monoclinic hafnia (P2_1/c), Cu–Ca defect pair (Cu_i–Ca_Hf), charge 0, spin 1/2, about C1 symmetry, nucleus: O with 1 Cu at 1.94 Å and 3 Hf at 2.15 to 2.21 Å, 1.94 Å from the atom with the most spin by HSE06 -> isotropic ¹⁷O hyperfine coupling a -41.7 MHz, axial ¹⁷O hyperfine coupling b (A∥ = a + 2b) -15.4 MHz, quadrupole coupling eQVzz/h of ¹⁷O -3.07 MHz, field-gradient asymmetry η 0.88, net spin on the atom (in its Voronoi cell) 0.084 electrons, net s spin on the atom (in its PAW sphere) 0.005 electrons
α-aluminum oxide (R-3c), Zn–Zn defect pair (ZnAl–ZnAl), charge +1, spin 3/2, about C1 symmetry, nucleus: O with 3 Al at 1.85 to 1.97 Å and 1 Zn at 2.07 Å, 2.69 Å from the atom with the most spin by PBEsol on HSE06 geometries (remark: the ground state is unsure) -> isotropic ¹⁷O hyperfine coupling a -5.25 MHz, axial ¹⁷O hyperfine coupling b (A∥ = a + 2b) -9.25 MHz, quadrupole coupling eQVzz/h of ¹⁷O -3.08 MHz, net spin on the atom (in its Voronoi cell) 0.180 electrons